Simulation summary

Compound  Symmetry  System  Method  Remark  Result
MgO  Fm-3m  vacancy of Mg, net spin 3 μB at charge +1 and 2 μB at charge 0  r2SCAN  one charge would lose its carrier to a band; depends on the cell's size; such values missed their lab check  reorganisation energy λ for q = +1, starting at the q = 0 equilibrium geometry 0.44 eV; SHR in charge state +1, from the geometry of charge state 0 5.2; effective vibrational energy ħΩ of the charge +1 state along the +1/0 configuration coordinate 38 meV; reorganisation energy λ for q = 0, starting at the q = +1 equilibrium geometry 0.45 eV; SHR in charge state 0, from the geometry of charge state +1 5.3; effective vibrational energy ħΩ of the charge 0 state along the +1/0 configuration coordinate 46 meV
an adatom of Au on free-standing monolayer BiOCl  -  -  r2SCAN+rVV10  the same atoms are lower as another defect; such values missed their lab check  charge-state transition level (+1/-1) referenced to the VBM 2.72 eV; charge-state transition level (+1/-1) under the CBM 0.48 eV; position of the +1/-1 defect transition level relative to E_vac -4.99 eV
β-silicon nitride  -  Pb replacing Si (Pb_Si), charge -1, spin 1/2, about Cs symmetry, nucleus: Si with 4 N at 1.70 to 1.73 Å, 5.89 Å from the atom with the most spin, mean of 2 alike  PBEsol on HSE06 geometries  this charge is never the stable one  Voronoi atomic spin population ρ 0.003 electrons
the reaction CH3CH* → CH3* + CH* on Hf/N-terminated HfN(100)  -  -  r2SCAN+rVV10//rev-vdW-DF2  the same calculation in rev-vdW-DF2 missed its lab check  forward activation barrier from the adsorbed reactant 1.95 eV
ZB indium phosphide  -  Sn–H complex (Sn_In–H_i), most stable geometry for each charge state  HSE06  the pair may not be bound  charge-state transition level (+2/0) referenced to the VBM 0.74 eV; dε(+2/0)/dP, referenced to the VBM -25 meV/GPa; pressure coefficient of the depth of the (+2/0) charge transition level below the conduction band edge 114 meV/GPa
gaseous S(NEt2)2  -  name: bis(diethylamido)sulfur  ωB97X-D3(BJ)  -  shortest center-to-ligand S-N distance 1.673 Å; longest center-to-ligand S–N distance 1.681 Å; θ_N-S-N 107 °
single Mn adatom on H/Ru(0001) (θ_H = 1 ML in fcc hollows)  -  not reacted with the substrate  r2SCAN+rVV10  this method missed its lab check; rests on an intact structure that is metastable against reacting with the surface  E_bind vs. free atom (> 0 if bound) 2.62 eV
amorphous multicomponent oxide with In, Ga and Zn cations in a mole ratio of 1:2:1  -  Zn atom (bonded to 5 O; 3.26 Å from the defect) at an O vacancy (charge +2; the missing O was bonded to 1 In, 1 Ga and 1 Zn; nearest metals Zn at 2.5 Å, In at 2.8 Å, Ga at 2.9 Å, Ga at 3.2 Å and Zn at 3.3 Å)  HSE06 on r2SCAN geometries  such values missed their lab check; a learned potential made the glass  C_Q (e²qQ/h) of ⁶⁷Zn 21.8 MHz
C54-TiSi2(131), Si/Ti termination, with P in a subsurface interstitial site  -  a < b < c axes, 1.4 P atoms/nm² coverage, favoured site 2.15 to 4.3 Å below the surface  RPBE on rescaled rev-vdW-DF2 geometries  the same calculation in rev-vdW-DF2 missed its lab check on pure metals; metastable, as a structure with a displaced host atom lies over 1 eV lower  energy change on absorbing one phosphorus atom from PH3 gas, leaving 3/2 H2 in the gas phase (negative if energy is released) 2.74 eV; relative energy (on-surface phosphorus taken as zero) 4.10 eV
α-alumina  No. 167  Y–Y complex (Y_Al–Y_Al), charge -1, spin 1/2, about C1 symmetry, nucleus: Al with 6 O at 1.81 to 1.99 Å, 4.73 Å from the atom with the most spin  HSE06  the isotropic part lacks core polarization  ²⁷Al isotropic hyperfine coupling constant 46.1 MHz; ²⁷Al anisotropic hyperfine constant b (A∥ = a + 2b) 1.47 MHz
pre-reactive complex in the gas-phase reaction of Al(CH3)2Cl with CH3CH(CH3)OH forming Al(CH3CH(CH3)O)(CH3)Cl and CH4  -  spin-zero state  PBE0-D3(BJ)//ωB97X-D3(BJ)  not checked against measurements  ΔH_298 with respect to the isolated reactants -101.3 kJ/mol
Nb2O5 in the amorphous state  -  one N2 molecule, at rest in the lowest-energy site of one cell, centered 2.4 Å from the nearest atom of the pristine glass, shortest contact N–O 2.61 Å  r2SCAN+rVV10  a learned potential made the glass  ω_harm of the guest (highest mode, fixed host) 2490 cm^-1; rigid-host harmonic frequency ω of guest mode 2 (in descending order of frequency) 230 cm^-1; ω_harm of the guest (3rd highest mode, fixed host) 220 cm^-1; 4th highest harmonic normal-mode frequency of the gas species with the glass network fixed 210 cm^-1; 5th highest harmonic normal-mode frequency of the gas species with the glass network fixed 150 cm^-1; 6th highest harmonic normal-mode frequency of the gas species with the glass network fixed 90 cm^-1